DFT results

HISS predicts that Ga_Al near the a-Al₂O₃/a-InGaZn₄O₇ interface (z = 1.8 Å into a-Al₂O₃ (z = 0 at interface 2), bonding neighbors: 5 O) (remark: one site in one model; shallow levels aren't counted) has an equilibrium trap charge state with EF at Ev of a-InGaZn₄O₇ of 2 e and an equilibrium charge state at EF = EC in a-InGaZn₄O₇ of 0.00 e.